Simulation summary

formula	symmetry	functional	mean atoms-in-molecules (AIM) basin volume for Tm [Å3]	mean atoms-in-molecules (AIM) basin volume for Cu [Å3]	mean atoms-in-molecules (AIM) basin volume for Si [Å3]
CuTmSi	P6₃/mmc, hexagonal	r2SCAN meta-GGA	15.1	16.4	21.7